crystal	symmetry	system	theory	result
ZrNiAl	#189	biaxial ε∥ = -3%, (0001) plane	PBEsol	atomic volume 15 Å^3/atom
W4S7Se	P3m1	-2% uniaxial strain along [11-20]	HSE06@PBE	calculated energy gap 1.3 eV